First-principles data

1. keatite (SiO2) (P4_32_12, No. 96): G₀W₀@r2SCAN theoretical min. direct gap (G0W0, incl. SOC) 9.60 eV, lowest direct bandgap relative to the fundamental bandgap (one-shot GW with spin-orbit interaction) 0.04 eV
2. Os4GeSi3 (P4/mmm): DFT (PBEsol) formation enthalpy -0.28 eV atom⁻¹
3. Y2ScN2Cl (P63/mmc): r2SCAN meta-GGA root-mean-square Fermi speed ⟨v_F²⟩^(1/2) 3.91 10⁵ m/s, Drude plasma frequency for E ∥ a 3.13 eV, b-axis plasma energy ħω_p 3.13 eV, ωp,c 1.66 eV
4. PdAuH (P4/mmm): r2SCAN meta-GGA cell volume per atom 11.7 A^3/atom
5. 2H-CuYO2 (P6_3/mmc, No. 194), temperature: 300: Boltzmann equation in PET-MAD, on a structure that the potential relaxed and DFT didn't average κL at room temperature (MLIP, BTE) 23.09 W m-1 K-1, largest eigenvalue of the κl tensor at room temperature (MLIP + BTE) 27.57 W m-1 K-1, min. principal κL (300 K, BTE, MLIP) 20.85 W m-1 K-1, max-to-min anisotropy ratio of the phonon thermal conductivity at room temperature from BTE calculations with a machine-learned force field 1.32, isotropic average of κl at room temperature in the absence of isotopic disorder (MLFF-based Boltzmann transport calculation) 23.37 W m-1 K-1, phonon ⟨Γ/ω⟩ at room temperature (MLIP, BTE) 1.70 %
6. HgBiBaKO6 (F-43m, No. 216): G₀W₀@r2SCAN G0W0 band narrowing at the Fermi level (r2SCAN starting point) -11 %, width of the occupied bands in r²SCAN-based single-shot GW 7.45 eV, quasiparticle renormalization factor Z at EF from G₀W₀ on top of r²SCAN 0.58
7. Ti2Bi2O7 (Fd-3m, No. 227): HSE06 hybrid DFT smallest vertical energy difference, up to 5 eV, between the electron band and the next band near the conduction band edge in HSE06 0.04 eV
8. ZnHg2Te3 (I-4m2, No. 119): r2SCAN meta-GGA net magnetization 0.00 μB per atom
9. InMg2LiS4 (P2/m, No. 10): r2SCAN meta-GGA formation enthalpy -1.34 eV atom⁻¹
10. CaLaC4 (P4/mmm): r2SCAN meta-GGA smallest principal plasma frequency ħω_p 4.25 eV, ratio of the second-largest to the largest principal plasma energy 0.90, solar absorptance of a flat surface 44 %, visible light transmittance of a film 200 nm thick 27 %, localized surface plasmon resonance quality factor −ε1/ε2 at 555 nm 0.00, 555 nm reflectivity 4 %
11. rhombohedral perovskite AlBiO3: at 0 K, r2SCAN largest clamped electro-optic coefficient 21.15 pm/V, n³r^S in the optimum orientation 265.6 pm/V, maximum clamped n³r/ε (ε along the applied field) 6.43 pm/V
12. CuSeS (P2_13, No. 198), spin-orbit: if heavy: r2SCAN meta-GGA phonon-limited resistivity at room temperature along the most conductive direction (r2SCAN, with any spin-orbit correction) 47.25 μΩ·cm, resistivity anisotropy ρ_max/ρ_min (r2SCAN, with any spin-orbit correction) 1.00, resistivity due to phonon scattering at 77 K, calculated with Ziman's formula 8.37 μΩ·cm, (1/ρ)(dρ/dT) of the phonon-limited resistivity at room temperature in r2SCAN with any SOC correction 0.358 % per K, Drude relaxation time at room temperature (r2SCAN, with any spin-orbit correction) 6.6 fs, r²SCAN intraband plasma frequency with spin-orbit coupling correction, if any 3.96 eV
13. Sn4ZnNa2Ge (I-42d, No. 122), (101) face: r2SCAN meta-GGA (remark: perhaps lowered by a distortion) surface energy per unit area 0.60 J/m2
14. Ta2KRbO6 (R3m, No. 160): DD-RSH-CAM with spin-orbit coupling theoretical DD-RSH-CAM minimum direct gap minus fundamental gap 0.00 eV
15. monoclinic As2Se3 (P2_1/c, No. 14): HSE06 hybrid DFT theoretical smallest valence-to-conduction band separation at the same k-point 2.25 eV, theoretical E_gap with SO coupling 1.98 eV [expt.: optical gap = 2.0 eV (monoclinic, single crystal, 10 K, direct-transition fit to absorption edge); As2Se3 (phase not stated): smallest direct gap = 2.2 eV (single crystal, optical absorption and photoconduction)]
16. SrSb2Te6Se4 (C222_1, No. 20), gap: HSE06, wavelength: 589, thickness: 50: an independent-particle absorption spectrum (r2SCAN, shifted to HSE06's gap) theoretical optical absorption edge minus bandgap 0.20 eV, n(589 nm) 4.70, birefringence at 589 nm 0.532
17. LiIn2GaAs2Se2 (P-4m2), bands: hse06, direction: fastest, kelvin: 300, field: 100, length: 50: ensemble Monte Carlo (on r2SCAN's valleys corrected by HSE06) maximum electron drift velocity 1.93 10⁷ cm/s, E-field to attain 90% of max. electron velocity 13 kV/cm, electron peak-velocity field 17 kV/cm, electron drift velocity reduction from E_peak to 2E_peak 34 %, electron drift velocity at 100 kV/cm 0.73 10⁷ cm/s, mean electron energy ⟨E⟩ (F = 100 kV/cm) 0.941 eV
18. Ta3Cu4AgO12 (P-1, No. 2): r2SCAN+U cell volume per atom 10.8 A^3/atom
19. MoTa4C4 (I4/m, No. 87), spin-orbit: if heavy: Eliashberg theory (on r2SCAN's linear response, with PBEsol's spin-orbit correction) r2SCAN superconducting coherence length in the clean limit, including any spin-orbit correction 864 nm, electron–phonon coupling constant times mean square phonon energy (r2SCAN, including any spin–orbit correction) 667 meV²
20. SnGeTe2 (Cm), (010) surface: r2SCAN meta-GGA surface energy per unit area 0.29 J/m2
21. Hf2S (P6_3/mmc, No. 194): r2SCAN meta-GGA cell volume per atom 19.4 A^3/atom
22. ZrY3O6 (R-3, No. 148): HSE06 with spin-orbit coupling CBM spin splitting (HSE06) 0.000 meV, HSE06 band gap including spin-orbit coupling 0.43 eV, HSE06 spin splitting at the valence band maximum 0.000 meV, linear-in-k spin-splitting parameter of the valence band edge from HSE06 0.00 eV Å, HSE06 linear spin-splitting constant α_CBM 0.00 eV Å, difference between the minimum direct gap and the fundamental gap (HSE06+SOC) 0.63 eV
23. OsReTi2 (Fm-3m, No. 225): DFT (PBEsol) ρ 13.53 g/cm^3, density of states at the Fermi level 0.69 per eV per atom
24. Ni3Hg2O8 (C2/m, No. 12), temperature: 900, bands: hse06, carriers: electrons, doping: 19: phonons at Γ and the response to a field (r2SCAN+U) AMSET input static dielectric constant ε0 15.8, effective energy of the polar optical phonons 33 meV